Calculated properties

With LAK, we obtain for F on O's site in a stack of monoclinic HfO2(010) between TiN(001) electrodes with 7.5 more O per nm² (4.5 Å from the electrode's outer plane at interface 1, in the monoclinic HfO2, at a site bonded to 3 Hf, 9.4×10¹³ per cm²) (remark: one site in one model; includes a wider rearrangement of the stack; only its sign was checked against measurements) an electron barrier shift (positive for an increase in effective work function) of -0.31 eV.
Calculations on an ordered alloy with Sc on 1 of 4 Ga sites in GaN (P6₃mc) (wurtzite structure, neutral Ga3ScN4 cell of symmetry P3m1, Sc fills whole (0001) planes, in shear on (10-10) along [-12-10], other stresses relaxed) with HSE06 on r²SCAN geometries (remark: a metastable form, as the cell has a lower one with no load; on a coarse k-mesh that may miss the band edges) yield an E_g at the highest stress reached in r2SCAN (highest filled to lowest empty state, 0 if the impurity supplies carriers) of 2.57 eV.
Calculations on a surface Al atom (bonded to 3 O, and to Br of the adsorbate; 0.2 Å above the adsorbate-free surface's top heavy atom) beside intact adsorbed Br2 on pristine (0001) facet of α-phase Al₂O₃ (coverage 0.73 per nm²) with HSE06 ΔSCF on r²SCAN+rVV10 geometries (remark: its lab check passed, but had no case like this; its calibration, in a metal, may not carry over) yield a binding energy E_b of the aluminum 2p3/2 level with respect to the vacuum level of the surface without adsorbates (calibrated to one measured line) of 78.82 eV.
With RPBE//rev-vdW-DF2, we obtain for cyclo[C(CH2)CHCHCHCH] adsorbed on Si-terminated ZrSi2(021) (axes c < a < b) (remark: the same calculation in rev-vdW-DF2 missed its lab check on binding energies) an adsorption free energy in the harmonic approximation at 200 °C and 10 Pa of 0.28 eV, an adsorption free energy in the harmonic approximation at 300 °C and 10 Pa of 0.56 eV and an adsorption free energy in the harmonic approximation at 400 °C and 10 Pa of 0.84 eV.
With r²SCAN on HSE06 geometries, we obtain for a nitrogen-on-oxygen substitution paired with an indium vacancy in c-In₂O₃ (charge +1, spin 1/2, on the In site with 6 O at a mean 2.19 Å, about C1 symmetry, nucleus: In with 5 O at 2.08 to 2.22 Å, 3.43 Å from the atom with the most spin) (remark: this charge is never the stable one) a site spin magnetisation (Voronoi-cell integration) of 0.002 electrons.
With DFT-PBEsol, we obtain for Au-segregated Ru(0001)/α-quartz SiO₂(0001) coincidence interface, O-terminated (one solute atom per 0.82 nm², matched at 13:4 surface cells, rotated by 13.9°, SiO2 strained by -0.9% and -0.9%) (remark: the same calculation in r2SCAN missed its lab check; an idealized interface, with no sites tried inside the SiO2; the fracture surfaces are metastable; the bare oxygen-rich face may have a lower form) a Rice-Wang embrittlement energy per solute atom, signed negative for embrittlers and positive for cohesion enhancers, solute ending up on the Ru fracture surface of -0.63 eV.
Calculations on HfHCl₂* → HfCl₂* + H* on Hf/N-terminated HfN(100) with optB88-vdW//rev-vdW-DF2 (remark: the same calculation in rev-vdW-DF2 missed its lab check) yield a barrier height from the adsorbed reactant to the transition state of 0.74 eV.
With HSE06 on r²SCAN geometries, we obtain for an O atom (bonded to 3 In; 3.74 Å from the defect) at interstitial H (charge -1; as a hydroxyl; nearest metals In at 2.3 Å, Zn at 2.5 Å, In at 2.5 Å, In at 2.7 Å and Zn at 3.0 Å) in amorphous multicomponent oxide with In, Ga and Zn cations in a mole ratio of 5:1:3 (remark: such values missed their lab check; a learned potential made the glass; metals trap two of the electrons, and in HSE06 such forms are almost never as stable as charge +1; includes a lasting rearrangement of the glass) an oxygen-17 quadrupolar coupling C_Q of 5.77 MHz.
With DFT-r2SCAN, we obtain for BaSnO3 (Pm-3m) (cubic perovskite structure, in tension along [111], other stresses relaxed) (remark: this method missed its lab check; in r2SCAN an instability sets in before the peak) an ideal strength in tension (first peak of the true stress vs. strain curve) of 38.9 GPa and a ratio of theoretical strength to Young's modulus (σ_th/E) of 0.152.
With r²SCAN on r²SCAN+rVV10 geometries, we obtain for an O atom (in O3Ru; bonded to Ru, and to Si and Co of the surface) of reacted RuO4 (split into O3Ru (on Co and Si) and O (on Co and Si)) on CoSi₂(111) (bare, Si-Co-Si termination) (coverage 0.91 per nm²) (remark: other products may be lower) a Bader atomic charge q(O) in the electronic ground state of -1.24 e, a Bader charge on core-ionised O, counting the hole's positive charge of -0.83 e and an adsorbate's uptake of Bader electrons in response to core ionisation (overstates the charge transfer) of 0.69.
With r²SCAN+rVV10 with HSE06 band edges, we obtain for a manganese interstitial defect in TeZn (remark: a lower state may be missing; the guest may have taken a host atom's site) an E_ZPL (hole capture, initial charge 0) of 1.41 eV, a d_FC (hole capture, initial charge state 0) of 0.21 eV, a mean phonon energy E_ph for capture of a hole by the 0 charge state of 17 meV, a HR factor S, lower limit (h⁺ capture, charge state 0) of 12.6, a classical NMP hole-capture barrier (initial charge state 0) of 1.72 eV and an emission linewidth at 300 K for hole capture by the 0 charge state of 0.25 eV.
With DFT-r2SCAN, we obtain for an O atom (bonded to 1 In, 1 Ga and 1 Zn; 2.88 Å from the defect) at interstitial H (charge -1; as H on metal; nearest metals In at 1.8 Å, In at 2.2 Å, Zn at 2.8 Å, In at 3.2 Å and Ga at 3.4 Å) in amorphous multicomponent oxide with In, Ga and Zn cations in a mole ratio of 3:2:1 (remark: not checked against measurements; a learned potential made the glass; usually not the lowest form at this charge; without the cell's charged background, about 0.2 eV higher per unit of positive charge; with the core hole its sign may differ) an initial-state oxygen 1s core-electron binding energy minus its mean value in the film without defects of -0.23 eV and an initial-state oxygen 1s core-electron binding energy minus that of the same atom without the defect of -0.16 eV.
Calculations on the recoil ejection of HfF from the surface of fluorinated m-HfO₂(1̄11) (18.3 F/nm²) (kick along the outward normal to the group HfF as a whole with ligands that it shared with its neighbours, which has 3 Hf-O, 3 Hf-F and 1 F-Hf bonds to the surface and whose Hf lies 2.23 Å below the highest atom, 1.31 nm² cell at 0 K) with r²SCAN+rVV10 on r²SCAN geometries (remark: not checked against measurements) yield a rigid separation energy of neutral HfF from the surface (no atoms relaxed) of 19.74 eV.
Calculations on the etch step H(g) → H (on the site's own Si), with the surface's Si-C parted (the first reaction of H• near the Si-O back bond of (*CH2)2(*O)SiF; CH2 in place of two of the site's O neighbours) on single-silanol-terminated (101) surface of α-cristobalite SiO₂ with a hydroxyl density of 4.9 nm⁻² (1.63 nm² cell) with r²SCAN+rVV10 (remark: charges from the smooth valence density) yield a net atomic charge of the reacting Si in the TS from Bader analysis of 2.96 e and a net atomic charge of the reacting H in the TS from Bader analysis of -0.27 e.
With DFT-r2SCAN, we obtain for IrO₂ (P4₂/mnm) (rutile-type structure, in shear on (110) along [001], other stresses relaxed) (remark: past the first instability in r2SCAN) a Cauchy shear stress at 31.5% shear strain of 31.4 GPa, a Cauchy shear stress at 33.9% shear strain of 32.3 GPa, a Cauchy shear stress at 35% shear strain of 32.1 GPa, a Cauchy shear stress at 36.8% shear strain of 30.9 GPa and a Cauchy shear stress at 38.5% shear strain of 0.49 GPa.
Calculations on interstitial K in amorphous Ru₇₀Ta₃₀ (relaxed from the largest voids, mean over sites) with DFT-r2SCAN (remark: not checked against measurements; a learned potential made the glass) yield a solution energy with respect to elemental bulk K of 5.19 eV.